Computed values

Task: estimate the r²SCAN+rVV10 result for a shorted capacitor of polar (Pca21) Hf0.5Zr0.5O2 (111) between Rh(111) electrodes (6 cation planes thick, ordered alloy, fcc Rh strained to fit the film, abrupt single-domain model, polarization counted from cubic fluorite, with 1/2 F added for each outermost cation at its top interface, polarized away from the top interface) (remark: not checked against measurements).
Answer: out-of-plane polarisation at the film centre normalised to the bulk value 101 %

Q: What does HISS give for near-interface Ti_Al in an a-Al2O3/a-InGaZnO4 stack (1.3 Å from interface 1 on the amorphous Al2O3 side) (remark: one site in one model; shallow levels aren't counted)?
A: The thermodynamically stable charge state with EF at the valence band maximum of amorphous InGaZnO4 is 1 e and the q(EF = E_CBM), a-InGaZnO4 is 0.00 e.

Task: estimate the PBEsol on r²SCAN+rVV10 geometries result for a free-standing (101) film of 6 cation layers cut from tetragonal (P42/nmc) Hf0.5Zr0.5O2 (indexed on a 3.6 × 3.6 × 5.2 Å cell, Hf and Zr in alternate planes, bare, doped with 1 La for Hf and 1 F for O per 45 Å² cell, dopants in the second cation layer) (remark: the same calculation in r2SCAN+rVV10 missed its lab check; includes a move of the F to the surface; the doped film is only metastable with the dopants in the middle).
Answer: energy change on moving La from the middle of the film to the given site (negative if favorable) -0.286 eV per La

Q: What does DFT-HSE06 give for substitutional Mn on the Hf site (MnHf) in ordered Hf0.5Zr0.5O2 in Pc (polar orthorhombic phase, Hf and Zr in alternate (001) planes, charge -1, spin 2, about C1 symmetry, nucleus: O with 1 Mn at 1.97 Å, 1 Hf at 2.07 Å and 1 Zr at 2.20 Å, 1.97 Å from the atom with the most spin)?
A: The principal component of A(¹⁷O) with the smallest absolute value is -1.30 MHz, the intermediate-magnitude principal value of the ¹⁷O hyperfine tensor is -2.26 MHz, the largest-magnitude principal value of the ¹⁷O hyperfine tensor is 4.25 MHz and the core-polarisation term of the isotropic ¹⁷O HFCC is -0.91 MHz.

Task: estimate the transition-state theory on HSE06-D3(BJ)//r²SCAN+rVV10 result for the reaction O-SiI3* + NH3 → O-SiI2(NH2)* + HI (co-reactant's ligand exchange; following O-H* + SiI4 → O-SiI3* + HI; the grafted Si is bonded to one O of the surface) on OH-terminated α-cristobalite SiO2(101) with 4.9 OH nm⁻² as single silanols (cell area 1.63 nm²) (remark: r2SCAN+rVV10 missed its lab check on barriers).
Answer: log10 reaction rate (s⁻¹ per free site, from the gas, 1 Torr, 100 °C) 2.7, log10 reaction rate (s⁻¹ per free site, from the gas, 1 Torr, 200 °C) 2.8, log10 reaction rate (s⁻¹ per free site, from the gas, 1 Torr, 300 °C) 2.8, log10 reaction rate (s⁻¹ per free site, from the gas, 1 Torr, 400 °C) 2.9, base-10 log of the elementary-step rate constant, in s⁻¹, from the adsorbed initial state at 100 °C 5.6 and base-10 log of the elementary-step rate constant, in s⁻¹, from the adsorbed initial state at 200 °C 7.5

Q: What does HSE06 on r²SCAN geometries give for an O atom (bonded to 3 In and 1 Ga; 3.29 Å from the defect) at an O vacancy (charge +2; the missing O was bonded to 3 In and 1 Ga; nearest metals In at 2.4 Å, Ga at 2.5 Å, In at 2.5 Å, In at 2.6 Å and Ga at 3.3 Å) in indium gallium oxide (amorphous, 2 In per 1 Ga) (remark: such values missed their lab check; a learned potential made the glass; includes a lasting rearrangement of the glass)?
A: The nuclear quadrupole coupling constant C_Q of ¹⁷O is 3.66 MHz.

Q: What does DFT-HSE06 give for a vacant Si site near the boundary between Al2O3 and a Si(001) substrate (3.0 Å into the Si from interface 2, the lower (001) face of Si against Al2O3, at a site bonded to 4 Si) (remark: one site in one model; this method missed its lab check)?
A: The isotropic HFCC (29Si) of the atom with the largest spin population, charge state -3 is -490.8 MHz.

Task: estimate the DFT-r2SCAN result for the N–N complex (NO–NO) in cubic Y2O3 in Ia-3 (ground-state structure at each charge state q) (remark: the supercell may bias an open shell's anisotropy; not checked against measurements).
Answer: lower bound over defect orientations of the formation energy change per unit tensile biaxial strain in the (001) plane, charge +3, Fermi level at VBM -163 meV/%, maximum dE_f/dε over defect orientations for biaxial tensile strain in the (001) plane, q = +3, EF at the VBM -39 meV/%, rate of change of the formation energy with uniaxial-stress tensile strain along [110], q = +3, Fermi energy at the valence band edge, lowest value over orientations -73 meV/% and maximum strain derivative of the defect formation energy over orientations, uniaxial tension along [110], charge state +3, Fermi level at the VBM 20 meV/%